formula	case	theory	remark	result
monoclinic hafnium dioxide	Sn$_\text{Hf}$-C$_\text{O}$ associate, O site type: 4 × Hf at mean 2.20 Å, spin polarization 2 μB at q = 0 and 1 μB at q = -1, metastable minimum used for q = 0	HSE06 hybrid DFT	one charge is never the lowest (negative U); the host also self-traps holes; such energies were too low in their lab check	vertical optical emission energy, defect to valence band, charge -1 before capture 1.64 eV; vertical hole photoionization energy of the defect in charge state 0 3.62 eV
elemental silicon	Cl$_\text{i}$-As$_\text{Si}$ associate, net magnetization 1 μB (q = +1), 0 μB (q = 0), metastable geometry for q = +1	r2SCAN meta-GGA	it has rearranged away from the named sites; one charge is never the lowest (negative U); one charge would lose its carrier to a band; such energies were too low in their lab check	vertical photoluminescence energy for electron capture at charge +1 0.52 eV; vertical hole photoionization energy of the defect in charge state +1 0.25 eV